Ba2SnTe3 (C2/c, monoclinic), biaxial ε_∥ = -0.75%, (001) plane by HSE06 → theoretical smallest direct gap 2.308 eV, energy relative to the unstrained cell 0.272 meV/atom, mean in-plane stress, positive in tension -0.466 GPa
Sc2CI2 (P-3m1, trigonal), biaxial ε_∥ = -1%, (0001) plane by M06-SX → theoretical smallest direct gap 2.141 eV
SiSe (Imma) by LC-ωPBE → theoretical smallest direct gap 5.281 eV
BePb3S2Se2 (R3m, rhombohedral) by OFR2 → theoretical smallest direct gap 1.577 eV
Sr2OSe (P4/nmm, tetragonal) by PBEsol → theoretical smallest direct gap 2.352 eV
PbS (Cmcm, orthorhombic) by mBEEF → theoretical smallest direct gap 1.516 eV [measured: PbS (rocksalt, Fm-3m): smallest direct gap 0.41 eV (300 K, direct)]
LiBa4Bi3O12 (Im-3m, cubic) by GW (G0W0@r2SCAN) → theoretical smallest direct gap 2.211 eV, median energy of the optical transitions 8.841 eV
C2N2S (Pbca, orthorhombic), biaxial ε_∥ = +3%, (100) plane by r2SCAN+D3(BJ) → theoretical smallest direct gap 4.066 eV
ScBiO3 (Cc, monoclinic), ε_[001] = +1.5%, uniaxial by MS0 → theoretical smallest direct gap 3.030 eV
PtHgF6 (R-3, rhombohedral), ε_[0001] = +1.6%, uniaxial by DD-RSH-CAM → theoretical smallest direct gap 6.091 eV
Cs2InBiI6 (Fm-3m, cubic), under biaxial strain of +3% in the (111) plane, other dimensions fixed by GW (G0W0@r2SCAN) → theoretical smallest direct gap 1.688 eV
NaClF (I4/mmm, tetragonal), biaxial ε_∥ = +0.8%, (110) plane by SCAN → theoretical smallest direct gap 2.597 eV